1. CH3 adsorbed on Ru(10-15) precovered with 1.8 (Cp) per nm², 1.69 nm² cell: r²SCAN+rVV10//rev-vdW-DF2 (remark: the same calculation in rev-vdW-DF2 missed its lab check on clean surfaces; the clean surface's cell may differ in width) shift in adsorption energy vs. the clean surface (positive if weaker) -0.02 eV
2. MoO2(acac)2 adsorbed on Mo(321) precovered with 5.4 CO per nm², 1.67 nm² cell, acac: acetylacetonate: optB88-vdW//rev-vdW-DF2 (remark: the same calculation in rev-vdW-DF2 missed its lab check on clean surfaces; an adsorbed state may be short-lived) shift in adsorption energy vs. the clean surface (positive if weaker) 1.93 eV